At the PBEsol level, the (10-10) surface of hcp Tc in P63/mmc (7.1 Å film) shows a mean NN distance of 2.638 Å, a film thickness t from the outermost nuclear positions of 5.305 Å and a separation of the closest pair of atoms of 2.626 Å.

At the MACE-MPA-0 (machine-learned potential) level, neutral chromium on the tungsten site (next to 1 C and 4 N) in W2Cr2CN in P4mm (24-atom supercell, referenced to the pure elements) shows a defect formation enthalpy ΔHf of -0.61 eV.